Simulation summary

According to EAM (force field), TiMoAl6 (space group C2/m) (remark: doubtful: it relaxed to a cell whose proportions differ from the given one's by over 8%; without LO-TO splitting) has a maximum zone-center phonon frequency (no LO-TO splitting) of 281 cm⁻¹. According to PW91, Sr3InN3 (space group P63/m) has a V/N of 20.8 A^3/atom. According to PBE, a neutral Sc vacancy (site 3 of 3) in Y2Sc5N7 (space group R-3m) (42-atom cell, from the pure elements) (remark: doubtful: it includes the strain energy of another functional's geometry) has a defect formation energy of 9.49 eV. At the PBEsol level, ordered In0.5Ga0.5P (space group Cm) shows a V/N of 22.6 A^3/atom. According to PBEsol, Mg2Sn3Ge3O8 (space group Pm) has a computed band-gap energy of 0.82 eV. According to PBEsol, the neutral point defect v_N (next to 2 In and 4 Sc) in ordered Sc0.75In0.25N (space group Cmmm) (32-atom supercell, referenced to the pure elements) has a defect formation energy of 2.43 eV. At the PBEsol level, a (001) film of Cu2S (about 8 Å thick, with Ag for the outermost Cu) shows an average nearest-neighbor distance of 2.290 Å, a height difference Δz between the highest and lowest atoms of 7.166 Å and a substituent–host NN distance in the slab of 2.337 Å. According to PBE+D3(BJ), Sb substituting for Te in a sheet of WSTe (14.3% Sb) (remark: doubtful) has a total magnetic moment per cell of 0.000 Bohr magnetons and a highest spin moment of any atom of 0.000 Bohr magnetons. According to PBEsol, the (0 0 1) face of Ga2Al2SiO8 (space group C2/m) (22.3 Å thick film) has an E_surf of 1.76 J/m^2. According to PBE, MgTiO3 (space group C2/m) (remark: doubtful: it includes the strain energy of another functional's geometry) has a heat of formation of -2.86 eV per atom. In the lab, MgTiO3 (R-3) shows a formation enthalpy of -1576.2 kJ/mol. At the MACE-MPA-0 (machine-learned potential) level, a neutral O vacancy (next to 4 Mg and 2 Zn) in Mg5Zn2O7 (space group C2/m) (56-atom cell, from the pure elements) shows a defect formation energy of 5.90 eV. At the MACE-MPA-0 (machine-learned potential) level, the (110) surface of CrTaO4 (space group I41md) (4.7 Å film) shows an E_surf of 1.20 J/m^2. At the PBEsol level, the (1 0 0) face of Fe2Ni3 (space group C2/m) (3.6 Å thick film) shows an E_surf of 2.61 J/m^2. At the r2SCAN+rVV10 level, Zr substituting for Sc (site 1 of 2) in Y2Sc3N5 (space group C2/m) (1 in 9) (remark: doubtful: it includes the strain energy of another functional's geometry) shows a ΔE_sub of -0.36 eV. According to LDA, ScAl2Ga3As6 (space group P31m) has a directionally averaged hole effective mass (harmonic mean) of 0.266 m₀ and a Γ-point frequency of the computational cell's topmost phonon branch of 357.2 cm⁻¹. At the PBEsol level, the (1 1 0) face of CsCl-type iron rhodium (8.4 Å thick film) shows an electronic DOS in a window of about ±0.2 eV centered on the Fermi energy of 0.861 states/eV per atom, an electron spin polarization in an energy window around EF of -53.01 % and a highest spin moment of any atom of 3.156 Bohr magnetons.